DFT results

- a-In–Ga–Zn–O with cation ratio In:Ga:Zn = 2:3:1, O atom (bonded to 1 In, 1 Ga and 2 Zn; 2.91 Å from the defect) at interstitial H (charge -1; as a hydroxyl; nearest metals Zn at 2.4 Å, Zn at 2.5 Å, In at 2.6 Å, Ga at 2.9 Å and Ga at 3.3 Å): r²SCAN (remark: not checked against measurements; a learned potential made the glass; metals trap two of the electrons, and in HSE06 such forms are almost never as stable as charge +1; includes a lasting rearrangement of the glass; without the cell's charged background, about 0.2 eV higher per unit of positive charge; with the core hole its sign may differ) initial-state O 1s binding-energy shift (relative to its element's mean in the defect-free film) 0.17 eV, initial-state O 1s binding-energy shift (relative to the same atom without the defect) -0.35 eV
- reaction Zr(CH3)2Cp2(g) + Si2H6(g) → ZrSi2(s) + CpH(g) + 7/2 C2H4(g) + H2(g): optB88-vdW//rev-vdW-DF2 (remark: this method missed its lab check, putting depositions too far uphill) electronic reaction energy 1.11 eV, reaction free energy with each gas at 1 bar (200 °C) -1.07 eV, reaction free energy with each gas at 1 bar (300 °C) -1.54 eV, reaction free energy with each gas at 1 bar (400 °C) -2.01 eV
- Zn₂SnO₄ (P₄₁₂₂), with 25% of Sn replaced by W (3.1 × 10^21 cm^-3), periodically repeated neutral dopants, lattice constants fixed at the undoped r2SCAN values, no SOC: HSE06 on r²SCAN geometries (remark: not checked against measurements) shift of the valence band edge on doping (aligned at the host's cores) -0.014 eV, spectral weight kept by the valence band edge 96 %, share of the valence band edge on W 0.3 %, spin splitting of the valence band edge (minority minus majority) 0.029 eV, shift of the conduction band edge on doping (aligned at the host's cores) 0.271 eV, spectral weight kept by the conduction band edge 88 %
- m-ZrO₂, vacancy–Nb defect pair (V(O)–Nb(Zr)), charge -1, spin 1, on the O site with 4 Zr at a mean 2.21 Å, about C1 symmetry, nucleus: Nb with 6 O at 2.12 to 2.27 Å, part of the defect and with the most spin: PBEsol on HSE06 geometries (remark: transition-metal guests' couplings missed their lab check; the orbital term is left out, and may be large) axial ⁹³Nb hyperfine coupling b (A∥ = a + 2b) 21.0 MHz
- wurtzite AlN, substitutional Pd on the Al site, charge -3, atom: N with 3 Al at 1.79 to 1.80 Å and 1 Pd at 2.19 Å, 2.2 Å from the defect: r²SCAN ΔSCF (remark: such values missed their lab check) core-level N 1s binding-energy shift (relative to the perfect crystal) -2.63 eV, initial-state part of the N 1s shift (relative to the perfect crystal) -2.38 eV, final-state (screening) part of the N 1s shift (relative to the perfect crystal) -0.25 eV
- otherwise hydrogen-terminated Ge(110) surface, reaction Si2H5* + H* → SiH2* + SiH4(g) (elimination from an adsorbed fragment; the group's SiH3 leaves with the other site's H) at two bonded surface atoms (Ge-Si2H5 and Ge-H), in-plane supercell area 1.36 nm²: RPBE//r²SCAN+rVV10 (remark: not checked against measurements) activation barrier 2.03 eV
- reaction Ru(cymene)(tmm)* → Ru(cymene)* + tmm* on Ru(0001) precovered with 7.5 CO per nm², 1.59 nm² cell, cymene: p-cymene, tmm: trimethylenemethane: RPBE//rev-vdW-DF2 (remark: the path may rise further; only an estimate, as no saddle converged; the reactant is unbound in this method, so this means little) activation barrier from the adsorbed reactant 1.86 eV
- entrance-channel complex of the gas-phase HfH₃F + AlH₃ → HfH₄ + AlH₂F exchange reaction, spin-zero state: ωB97X-D3(BJ) Hf-F distance (bond that the reaction breaks) 1.90 Å, Hf-F Mayer bond order (bond that the reaction breaks) 1.03, Al-H distance (bond that the reaction breaks) 1.67 Å, Al-H Mayer bond order (bond that the reaction breaks) 0.60, Hf-H distance (bond that the reaction forms) 2.10 Å, Hf-H Mayer bond order (bond that the reaction forms) 0.35
- O vacancy near the interface of amorphous SiO₂ on single-layer MoS₂, 5.5 Å inside amorphous SiO₂ from interface 2, site coordinated by 2 Si, Fermi level at the valence band maximum of single-layer MoS₂, relative to O₂ molecules: HISS (remark: one site in one model; not checked against measurements) formation energy (charge +1) 7.14 eV, formation energy (charge 0) 5.48 eV
- epitaxial Al₀.₂₅Ga₀.₇₅As on GaAs(001) with no misfit strain relaxation, As atom (bonded to 3 Ga at 2.43 to 2.44 Å and 1 Al at 2.44 Å; 2.8 Å from the defect's centre; 5.0 Å into the Al0.25Ga0.75As from the interface) at interstitial H (charge -1; 4.8 Å into the Al0.25Ga0.75As from the interface) in a stack: HSE06 ΔSCF (remark: atoms' shifts narrowly missed their lab check; one small model of the interface; the alloy is an ordered stand-in; includes this model's interface dipole) core-level As 3d binding-energy shift (relative to the mean line inside the GaAs without the defect) -0.49 eV
- MgZnSe2 (P-4m2), interstitial K, an ordered alloy: r²SCAN+rVV10 with HSE06 band edges (remark: the carriers may be the host's own; a lower state may be missing) zero phonon line (hole capture at charge 0) 2.57 eV, relaxation energy (hole capture at charge 0) 0.65 eV, emission width at 300 K (hole capture at charge 0) 0.44 eV
- SiO₂ on InGaZnO₄ (both amorphous, model 2), O atom (bonded to 1 Si at 1.64 Å, 1 In at 2.11 Å and 1 Zn at 2.18 Å; 2.9 Å from the defect's centre; 0.4 Å into the amorphous InGaZnO4 from the interface) at N on O's site with added H (charge 0; 0.6 Å into the amorphous InGaZnO4 from the interface) in a stack: PBEsol ΔSCF on HSE06 geometries (remark: atoms' shifts narrowly missed their lab check; one small model of the interface) core-level O 1s binding-energy shift (relative to the same atom without the defect) -0.09 eV, initial-state part of the O 1s shift (relative to the same atom without the defect) -0.07 eV, final-state (screening) part of the O 1s shift (relative to the same atom without the defect) -0.02 eV
- RuH₂(PF₃)₄* fragmentation step giving RuH₂(PF₃)₃* + PF₃* on a RuAl(110) slab with an Al/Ru mixed termination: harmonic transition-state theory on optB88-vdW//rev-vdW-DF2 (remark: the same calculation in rev-vdW-DF2 missed its lab check on barriers; a pose with a barely broken bond is lower; only an estimate, as no saddle converged) log10 of the forward rate constant in s⁻¹ (200 °C) 9.2, log10 of the forward rate constant in s⁻¹ (300 °C) 9.8, log10 of the forward rate constant in s⁻¹ (400 °C) 10.2
- bare CoSi2(111), ending in a Si-Co-Si trilayer, surface Co atom (bonded to 7 Si, and to N of the adsorbate; 0.4 Å below the adsorbate-free surface's top heavy atom) beside intact adsorbed benzotriazole, coverage 0.91 per nm²: PBEsol ΔSCF on r²SCAN+rVV10 geometries (remark: its lab check passed, but had no case like this) core-level Co 2p3/2 binding-energy shift (relative to the substrate's own line) 0.07 eV
- Zn₀.₆₇Mg₀.₃₃O, layered hexagonal, buckling suppressed by constraint, Ga dopant on 4.17% and compensating V_cation on 2.08% of cation sites, 0 GPa, Zn₂₉Mg₁₆Ga₂O₄₈ quasirandom supercell, single configuration: r²SCAN+rVV10 mean Bader charge of Zn 1.30 e, mean Bader charge of Mg 1.74 e, mean Bader charge of Ga 1.94 e, mean Bader charge of O -1.45 e
- BN (F4̄3m), B on the N site, net magnetization 0 μB (q = +2), 1 μB (q = +1): HISS + one-dimensional multiphonon theory with HSE06 coupling (remark: a lower electronic state was found; the spin is unsure; such values missed their lab check badly, and real capture can be far faster) direct multiphonon capture cross-section at 300 K (hole capture at charge +1) 7.8e-18 cm²